{"formula": "amorphous In-Ga-Zn-O (In:Ga:Zn = 5:1:3)", "case": "O atom (of those within 4 Å) whose 1s level changes most at interstitial H (charge -1)", "xc": "r2SCAN ΔSCF", "remark": "not checked against measurements; a learned potential made the glass; without the cell's charged background, about 0.2 eV higher per unit of positive charge; some sites include a lasting rearrangement of the glass; most sites probably have a lower form", "O 1s XPS binding-energy shift from the element's average in the defect-free film (mean over the 3 sites with a bonding environment of 1 In, 1 Ga and 2 Zn) [eV]": 0.01}
{"formula": "amorphous In-Ga-Zn oxide (In:Ga:Zn = 3:1:2)", "case": "O atom (neighbours Zn at 1.98 Å (which has 4 O), Zn at 2.04 Å (4 O), In at 2.18 Å (5 O), In at 2.26 Å (5 O); 2.41 Å from the defect) at an O vacancy (charge +2; the missing O was bonded to 2 In and 1 Zn; nearest metals Zn at 2.2 Å, In at 2.6 Å, In at 2.6 Å, Zn at 2.9 Å and In at 3.1 Å)", "xc": "LAK ΔSCF on r2SCAN geometries", "remark": "not checked against measurements; a learned potential made the glass; without the cell's charged background, about 0.2 eV higher per unit of positive charge", "core-electron binding energy shift ΔCEBE of O 1s from the O mean in the defect-free film [eV]": 0.79}
{"formula": "a-HfO₂/a-In₃GaZn₂O₈ stack", "case": "O atom (bonded to 1 Ga at 1.97 Å and 2 Hf at 2.09 to 2.16 Å; 2.5 Å from the defect's centre; 0.6 Å into the amorphous HfO2 from the interface) at an O vacancy (charge 0; 0.5 Å into the amorphous In3GaZn2O8 from the interface) in a stack", "xc": "PBEsol ΔSCF on HSE06 geometries", "remark": "atoms' shifts narrowly missed their lab check; one small model of the interface", "core-level shift (CLS) of O 1s from its mean binding energy inside the pristine (defect-free) amorphous HfO₂ [eV]": -0.01, "initial-state O 1s CLS vs. the mean line of the defect-free a-HfO₂ interior [eV]": 0.21, "final-state contribution to the O 1s core-level shift relative to the mean line inside defect-free amorphous HfO₂ [eV]": -0.22}
{"formula": "non-crystalline Ga-Zn oxide of metal composition Ga:Zn = 5:1", "case": "O atom (of a hydroxyl; neighbours Ga at 1.82 Å (which has 4 O), Ga at 1.85 Å (4 O); H at 1.089 Å; 1.09 Å from the defect) at an O vacancy with two H 2.7 and 4.2 Å away (charge +2; as one H on metal and a hydroxyl; the missing O was bonded to 3 Ga; the metals nearest to the vacant site are Ga at 2.0 Å, Ga at 2.1 Å, Ga at 2.4 Å, Ga at 2.8 Å and Ga at 3.4 Å)", "xc": "HSE06 ΔSCF on r2SCAN geometries", "remark": "a learned potential made the glass; without the cell's charged background, about 0.2 eV higher per unit of positive charge", "core-electron binding energy shift ΔCEBE of O 1s from the O mean in the defect-free film [eV]": 0.94}
{"formula": "clean anatase TiO₂(101) surface", "case": "O atom (in C9H21O3Ti; bonded to C and Ti, and to Ti of the surface; one of 2 alike) of the adsorbed product of the step Ti(OiPr)4 → Ti(OiPr)3* + OiPr*, θ = 0.86 nm⁻²", "xc": "r2SCAN ΔSCF on r2SCAN+rVV10 geometries", "remark": "not checked against measurements; the product may have lower forms", "core-level O 1s binding-energy shift relative to O bonded to C and Ti in gaseous Ti(OiPr)4 [eV]": 0.69, "initial-state part of the O 1s shift (relative to O bonded to C and Ti in gaseous Ti(OiPr)4) [eV]": 1.97, "final-state (screening) part of the O 1s shift (relative to O bonded to C and Ti in gaseous Ti(OiPr)4) [eV]": -1.28}
{"formula": "non-crystalline Ga-Zn oxide of metal composition Ga:Zn = 1:5", "case": "O atom (of a hydroxyl; neighbours Ga at 1.85 Å (which has 4 O), Zn at 1.93 Å (4 O); H at 1.012 Å; 1.01 Å from the defect) at interstitial H (charge -1; as a hydroxyl; nearest metals Ga at 2.2 Å, Ga at 2.5 Å, Zn at 2.6 Å, Zn at 2.6 Å and Zn at 2.9 Å)", "xc": "HSE06 ΔSCF on r2SCAN geometries", "remark": "a learned potential made the glass; it may ionize in a larger cell; metals trap two of the electrons, and in HSE06 such forms are almost never as stable as charge +1; without the cell's charged background, about 0.2 eV higher per unit of positive charge", "core-electron binding energy shift ΔCEBE of O 1s from the O mean in the defect-free film [eV]": 1.13}
{"formula": "monoclinic HfO2(001) on amorphous SiO2", "case": "O atom (bonded to 3 Si at 1.79 to 1.80 Å; 4.9 Å from the defect's centre; 4.7 Å into the amorphous SiO2 from the interface) at an O vacancy (charge +2; 2.0 Å into the amorphous SiO2 from the interface) in a stack", "xc": "r2SCAN ΔSCF on HSE06 geometries", "remark": "atoms' shifts narrowly missed their lab check; one small model of the interface; atoms move off their sites; includes this model's interface dipole", "O 1s core-level shift relative to the mean binding energy inside the defect-free monoclinic HfO₂ [eV]": 4.62}
{"formula": "cubic yttrium oxide", "case": "(Zr_Y + V_O) complex, charge -1, on the Y site with 6 O at 2.25 to 2.33 Å, atom: O with 3 Y at 2.25 to 2.28 Å and 1 Zr at 2.39 Å, 2.4 Å from the defect", "xc": "HSE06 ΔSCF on r2SCAN geometries", "remark": "such values missed their lab check; the ground state's spin is unsure", "O 1s core-level shift relative to the perfect crystal [eV]": -0.37}
{"formula": "amorphous In-Ga-Zn-O (In:Ga:Zn = 1:3:6)", "case": "hydroxyl's O at interstitial H (charge -1; with two electrons trapped on metals)", "xc": "r2SCAN ΔSCF", "remark": "a learned potential made the glass; without the cell's charged background, about 0.2 eV higher per unit of positive charge; some sites may ionize in a larger cell; some sites include a lasting rearrangement of the glass; most sites are probably less stable than at charge +1", "ΔE_B(O 1s) relative to the O average in the defect-free film (mean of 32 sites) [eV]": 0.88, "ΔBE(O 1s) relative to the O mean in the defect-free film (min of 32 sites) [eV]": -0.05, "highest of 32 site-resolved oxygen 1s binding-energy shifts, with the oxygen mean in the defect-free film taken as zero [eV]": 2.10, "O 1s XPS binding energy shift from the oxygen average of the defect-free film, mean of the 7 sites coordinated to 1 Ga and 1 Zn [eV]": 0.90, "O 1s XPS binding energy shift from the oxygen average of the defect-free film, mean of the 9 sites coordinated to 1 Ga and 2 Zn [eV]": 1.23, "O 1s XPS binding energy shift from the oxygen average of the defect-free film, mean of the 3 sites coordinated to 1 In and 2 Zn [eV]": 0.86}
{"formula": "pristine copper (111) substrate", "case": "O atom (in Cl2MoO; bonded to Mo) of the adsorbed product of the step MoO2Cl2 → MoOCl2* + O*, θ = 1.14 nm⁻²", "xc": "r2SCAN ΔSCF on r2SCAN+rVV10 geometries", "remark": "not checked against measurements; not fully relaxed in its magnetic state; the product may have lower forms", "BE(O 1s) + Φ(adsorbate-free surface) − BE(O 1s, O bonded to Mo in MoO₂Cl₂ gas) [eV]": -3.16, "O 1s BE shift, initial-state part (adsorbate-free surface WF added, reference: O bonded to Mo in gas-phase MoO₂Cl₂) [eV]": -0.13, "O 1s BE shift due to final-state effects, referenced to O bound to Mo in MoO₂Cl₂ vapor (WF of the adsorbate-free surface added to the BE) [eV]": -3.03}
{"formula": "amorphous In-Ga-Zn-O (In:Ga:Zn = 3:1:1)", "case": "O atom (neighbours Ga at 1.89 Å (which has 4 O), In at 2.17 Å (6 O), In at 2.20 Å (6 O), In at 2.29 Å (5 O)), melt-quench model no. 6, without defects", "xc": "LAK ΔSCF on r2SCAN geometries", "remark": "not checked against measurements; a learned potential made the glass", "core-electron binding energy shift ΔCEBE of O 1s from the O mean in the defect-free film [eV]": -0.01}
{"formula": "TiN(001)/m-ZrO₂(010)/TiN(001) stack with 5.5 extra O atoms per nm²", "case": "O atom (bonded to 3 Zr at 2.02 to 2.12 Å; 3.5 Å from the defect's centre; 4.2 Å into the monoclinic ZrO2(010) from the electrode's outer plane) at interstitial F (2.1 Å into the monoclinic ZrO2(010) from the electrode's outer plane) in a stack", "xc": "r2SCAN ΔSCF", "remark": "atoms' shifts narrowly missed their lab check; one small model of the interface; includes a wider rearrangement of the stack", "XPS binding-energy shift of O 1s from the same atom's defect-free value [eV]": 0.33}